{"compound": "EuSrSeTe", "space_group": "R3m", "system": "-4.5% uniaxial strain along [0001]", "method": "SCAN", "remark": "doubtful", "electronic DOS in a window of about ±0.2 eV centered on the Fermi energy [states/eV per atom]": 0.283, "spin polarisation in the vicinity of the Fermi level [%]": 93.71}